{"formula": "diamond cubic Si", "case": "C in an interstitial position, charge +1, spin 1/2, about C2v symmetry, nucleus: Si with 4 Si at 2.34 to 2.36 Å, 6.77 Å from the atom with the most spin, mean of 4 alike", "xc": "HSE06", "net spin within the atom's Voronoi cell [electrons]": 0.003, "PAW-sphere p spin population of the atom [electrons]": 0.001}
{"formula": "4H-SiC", "case": "C vacancy neighboring C-site Cl, 4H polytype, charge +2, spin 1/2, on the quasi-cubic site of C and the quasi-cubic site of C, about C1 symmetry, nucleus: Si with 3 C at 1.87 to 1.90 Å and 1 Si at 2.65 Å, with the most spin", "xc": "PBEsol on HSE06 geometries", "net spin within the atom's Voronoi cell [electrons]": 0.216}
{"formula": "monoclinic HfO2", "case": "Hf-site Y, charge 0, spin 1/2, about C1 symmetry, nucleus: Hf with 7 O at 2.04 to 2.22 Å, 2.14 Å from the atom with the most spin, mean of 2 alike", "xc": "r²SCAN on HSE06 geometries", "remark": "a lower, rearranged state exists", "net spin within the atom's Voronoi cell [electrons]": -0.014}
{"formula": "rutile SnO2", "sg": "No. 136", "case": "O-site N, charge +3, spin 1, about C1 symmetry, nucleus: Sn with 6 O at 1.98 to 2.31 Å, 2.99 Å from the atom with the most spin", "xc": "HSE06", "remark": "this charge is never the stable one", "net spin within the atom's Voronoi cell [electrons]": 0.012, "spin-up minus spin-down s occupation in the atom's PAW sphere [electrons]": 0.003, "PAW-sphere p spin population of the atom [electrons]": 0.006, "d-orbital spin population in the atom's PAW sphere [electrons]": 0.007, "f-orbital spin population in the atom's PAW sphere [electrons]": 0.001}
{"formula": "quartz (SiO2)", "sg": "No. 154", "case": "H in an interstitial position neighboring O-site N, charge -1, spin 1/2, about C1 symmetry, nucleus: Si with 4 O at 1.59 to 1.62 Å, 3.85 Å from the atom with the most spin", "xc": "DD-PBE0 on HSE06 geometries", "remark": "this charge is never the stable one", "net spin within the atom's Voronoi cell [electrons]": 0.011}
{"formula": "sinoite (Si2N2O)", "case": "Si-site Cu, charge -2, spin 1/2, about C1 symmetry, nucleus: Si with 1 O at 1.64 Å and 3 N at 1.65 to 1.74 Å, 2.93 Å from the atom with the most spin", "xc": "PBEsol on HSE06 geometries", "net spin within the atom's Voronoi cell [electrons]": 0.005}
{"formula": "bixbyite In2O3", "case": "F in an interstitial position neighboring O-site N, charge -1, spin 1/2, about C1 symmetry, nucleus: In with 5 O at 2.14 to 2.29 Å and 1 N at 2.18 Å, 2.18 Å from the atom with the most spin", "xc": "PBEsol on HSE06 geometries", "remark": "a lower, rearranged state exists", "net spin within the atom's Voronoi cell [electrons]": -0.005}
{"formula": "β-Si3N4", "sg": "P63/m", "case": "interstitial C, charge 0, spin 1, about Cs symmetry, nucleus: Si with 3 N at 1.72 to 1.73 Å and 1 C at 1.86 Å, 2.55 Å from the atom with the most spin, mean of 2 alike", "xc": "r²SCAN on HSE06 geometries", "net spin within the atom's Voronoi cell [electrons]": 0.060}
{"formula": "alpha-Al2O3", "case": "H in an interstitial position neighboring Al-site Si, charge -1, spin 1/2, about C3 symmetry, nucleus: Al with 6 O at 1.84 to 1.98 Å, 3.2 Å from the atom with the most spin, mean of 3 alike", "xc": "DD-PBE0 on HSE06 geometries", "net spin within the atom's Voronoi cell [electrons]": 0.003}
{"formula": "zinc-blende Si0.5Ge0.5", "case": "Fe in an interstitial position, an ordered alloy, charge +1, spin 3/2, about C3v symmetry, nucleus: Fe with 4 Si at 2.45 to 2.50 Å and 6 Ge at 2.77 to 2.85 Å, part of the defect and with the most spin", "xc": "DD-PBE0 on HSE06 geometries", "net spin within the atom's Voronoi cell [electrons]": 2.565}